With GGA-PBEsol, we obtain for a neutral Ga vacancy (site 4 of 5) in InGa5As2Sb4 (P3m1) (36-atom cell, from the pure elements) (remark: doubtful) a defect formation enthalpy ΔHf of 1.9 eV.

With GGA-PBEsol, we obtain for neutral Si on the C site (next to 1 Si and 3 Ta) in C2 Si1 Ta1 (P63mc) (32-atom supercell, referenced to the pure elements) a defect formation enthalpy ΔHf of 2.4 eV.

With LAK, we obtain for the neutral H interstitial in aluminium (Fm-3m) (27-atom supercell, referenced to the pure elements) (remark: doubtful: it includes the strain energy of another functional's geometry) a defect formation enthalpy ΔHf of 0.9 eV.

With GGA-PBE, we obtain for a neutral C vacancy defect (site 3 of 6) in C2 Hf1 Si1 (P3m1) (36-atom supercell, referenced to the pure elements) (remark: doubtful: it includes the strain energy of another functional's geometry) a defect formation enthalpy ΔHf of 1.8 eV.

Calculations on a neutral In vacancy defect (next to 2 N and 2 P) in Al1 In3 N1 P3 (Amm2) (32-atom supercell, referenced to the pure elements) with r2SCAN+rVV10 yield a defect formation enthalpy ΔHf of 4.6 eV.

With r²SCAN, we obtain for a neutral Zr vacancy defect in C15 ZrZn2 (24-atom supercell, Zr-rich conditions) a defect formation enthalpy ΔHf of 1.6 eV.

With MACE-MPA-0+D3(BJ) (machine-learned potential), we obtain for a neutral Y vacancy (site 1 of 2) in Y2TaNbO8 (C2) (24-atom cell, from the pure elements) a defect formation enthalpy ΔHf of 13.2 eV.

Calculations on a neutral Bi vacancy (next to 6 S) in Bi2Sb2S3Te3 (Cm) (30-atom cell, from the pure elements) with PET-OMat-S+D3(BJ) (machine-learned potential) yield a defect formation enthalpy ΔHf of 2.3 eV.

Calculations on neutral Na on the Cr site in NaCrN2 (sodium chromium nitride) (I-42d) (32-atom supercell, referenced to the pure elements) with PET-OMat-S (machine-learned potential) yield a defect formation enthalpy ΔHf of 2.1 eV.

With MACE-MPA-0 (machine-learned potential), we obtain for neutral Si on the Sn site in Si3 Sn1 (P-4m2) (32-atom supercell at +1.6% equibiaxial strain parallel to (001), Si-rich growth conditions) a defect formation enthalpy ΔHf of 0.3 eV.

Calculations on a neutral Nb vacancy defect (next to 4 As and 2 P) in As1 Nb2 P1 (Imm2) (biaxially strained by +2% in the (001) plane (tetragonal {001}), cell of 36 atoms, relative to the elemental phases) with r²SCAN yield a defect formation enthalpy ΔHf of 4.1 eV.

With r²SCAN, we obtain for the neutral Li interstitial in cotunnite-type strontium dihydride (Pnma) (24-atom supercell, H-rich conditions) a defect formation enthalpy ΔHf of 1.9 eV.